Computed values

Within r²SCAN, the 14 O atoms (those within 4 Å of the defect) at an O vacancy (charge +2; the missing O was bonded to 1 In, 1 Ga and 1 Zn; nearest metals In at 2.1 Å, Ga at 2.3 Å, Zn at 2.4 Å, In at 3.0 Å and In at 3.4 Å) in amorphous InGaZnO4 (remark: not checked against measurements; a learned potential made the glass; without the cell's charged background, about 0.2 eV higher per unit of positive charge) is found to have a mean initial-state ΔEB(O 1s) relative to the same atoms with no defect of 0.30 eV.